Task: estimate the r²SCAN+rVV10 result for the reaction Mo(CO)6 → Mo(CO)5* + CO* at a full inhibitor layer of butylphosphonic acid (bound by BuPO3H2 → PC4H10O3* + ½ H2; 5.4 per nm²) on W (110), bare (1.48 nm² supercell) (remark: not checked against measurements; a structure isn't fully relaxed; an inhibitor lifts off the surface, over an unknown barrier; from a constrained structure, not a true saddle; includes a rearrangement of the surface; the inhibitors move aside, over an unknown barrier).
Answer: energy of the transition state with respect to the separated reactants 4.88 eV, activation barrier from the adsorbed state 5.43 eV and TS energy on the inhibited surface relative to that on the uninhibited surface, each at its best site 10.48 eV